compound & symmetry & system & theory & surface energy per unit area [J/m^2] \\
\hline
tetragonal HgGa2SiAs4(100) slab & I-42m & - & r2SCAN & 0.69 \\
CaBe2Ge2 & P4/nmm & (112) surface & r2SCAN & 0.88 \\
Zr4Ti4Re & R3 & (12-32) surface & r2SCAN & 1.88 \\
rhombohedral Po2Te3(01-18) slab & R-3m & - & PBEsol & 0.24 \\